RPBE//r2SCAN+rVV10 predicts that the reaction H* + H* → H2(g) (recombinative desorption) at the two atoms of one dimer (Ge-H and Ge-H) on H-covered Si(001)-2×1 (2.36 nm² cell) (remark: r2SCAN+rVV10 missed its lab check on barriers) has an activation barrier of 2.08 eV and a reverse barrier (from the adsorbed products) of 1.03 eV.

rev-vdW-DF2//r2SCAN+rVV10 predicts that the etch step HF(g) → F (on 1 Ru) + H (on 1 O) (HF splitting its H-F bond, starting over Ru and O) on Ru(0001), with a quarter layer of O in hcp hollows (2×2) (1.01 nm² supercell) (remark: not checked against measurements) has an activation barrier (from the adsorbed state) of 0.22 eV, a transition-state energy (relative to the separated reactants) of -0.17 eV and a reverse barrier of 0.14 eV.